Computed values

When the cubic trisodium bismuthide(110) surface (8.1 Å film) is calculated with SevenNet-l3i5+D3(BJ) (machine-learned potential), the surface energy σ is 0.47 J m-2.

We ran r2SCAN on the In5NAs4(11-20) surface in R3m (4.2 Å film) (remark: doubtful: it includes the strain energy of another functional's geometry) and found that its surface energy σ is 0.36 J m-2.

We ran PBE on the TaGeC2(10-10) surface in P63mc (14.1 Å film) (remark: doubtful: it includes the strain energy of another functional's geometry) and found that its surface energy σ is 1.63 J m-2.

We ran PET-OMat-S (machine-learned potential) on the lithium gallium ditelluride(11-20) surface in R3m (4.3 Å film) and found that its surface energy σ is 0.14 J m-2.

We ran SevenNet-l3i5 (machine-learned potential) on the Li2ZnSi3(11-20) surface in P3m1 (4.1 Å film) and found that its surface energy σ is 0.59 J m-2.

When MgO (Fm-3m) is measured, the mean surface energy is 1.04 J/m² (total surface energy, extrapolated to 0 K, heat of solution). We ran PBEsol on the B4 magnesium monoxide(11-20) surface (8.3 Å film) and found that its surface energy σ is 1.47 J m-2.

When the SrCd2As2(10-11) surface in P-3m1 (6.8 Å film) is calculated with PBEsol, the surface energy σ is 0.44 J m-2.

We ran r2SCAN on the hexagonal GST-124(10-11) surface (11.2 Å film) (remark: doubtful: it includes the strain energy of another functional's geometry) and found that its surface energy σ is 0.21 J m-2.

When the TiMoPt2Ni2(010) surface in Cm (6.8 Å film) is calculated with PBEsol, the surface energy σ is 2.71 J m-2.

We ran PET-OMAD-S (machine-learned potential) on the Al2NP(11-20) surface in P3m1 (5.2 Å film) and found that its surface energy σ is 0.80 J m-2.

We ran vdW-DF-C09 on the InGaO3(0001) surface in R-3 (18.8 Å film) (remark: doubtful: it includes the strain energy of another functional's geometry) and found that its surface energy σ is 1.46 J m-2.

We ran MEAM (force field) on the L12 VPt3(111) surface (6.7 Å film) and found that its surface energy σ is 2.08 J m-2.

We ran revPBE on the Pt2GeSi(010) surface in P21/m (3.6 Å film) (remark: doubtful: it includes the strain energy of another functional's geometry) and found that its surface energy σ is 0.86 J m-2.

We ran PBE on the (11-20) surface of Ga2AlSb3 in P3m1 (4.4 Å film) and found that its surface energy σ is 0.39 J m-2.

In experiments on TiO2 (rutile, P42/mnm), the mean surface energy is 2.2 J/m² (calorimetry). We ran r2SCAN on the (010) surface of TiO2-II in Pbcn (8.4 Å film) and found that its surface energy σ is 1.13 J m-2.

We ran SCAN on the (11-20) surface of wurtzite CdTe in P63mc (13.8 Å film) (remark: doubtful: it includes the strain energy of another functional's geometry) and found that its surface energy σ is 0.24 J m-2.

When the Zr2Ta3(0001) surface in R-3m (14.6 Å film) is calculated with EAM (force field), the surface energy σ is 1.87 J m-2.

When the (10-10) surface of wurtzite AlAs in P63mc (17.4 Å film) is calculated with revPBE (remark: doubtful: it includes the strain energy of another functional's geometry), the surface energy σ is 0.59 J m-2.

When the Cd2HgSeTe2(010) surface in Imm2 (9.2 Å film) is calculated with PET-MAD-S 1.6+D3(BJ) (machine-learned potential), the surface energy σ is 0.36 J m-2.

When the W3MoSi8(010) surface in Immm (7.8 Å film) is calculated with PBEsol, the surface energy σ is 2.71 J m-2.

We ran WC on the Ti2AuCu(110) surface in P4mm (9.0 Å film) (remark: doubtful: it includes the strain energy of another functional's geometry) and found that its surface energy σ is 2.03 J m-2.

We ran MACE-MPA-0 (machine-learned potential) on the alpha-copper indium selenide(110) surface (8.1 Å film) and found that its surface energy σ is 0.35 J m-2.

When the corundum-type gallium sesquioxide(0001) surface (9.1 Å film) is calculated with PBE, the surface energy σ is 0.89 J m-2.

When the InGaSe2(110) surface in P4/mmm (8.6 Å film) is calculated with vdW-DF-C09 (remark: doubtful: it includes the strain energy of another functional's geometry), the surface energy σ is 0.46 J m-2.